crystal; symmetry; theory; result
GeSi3; P3m1; DFT-HSE06; computed direct band gap 1.456 eV
Ba₂SrGa₂; P3̄m1; vdW-DF3-opt2; cell volume per atom 37.0 Å^3/atom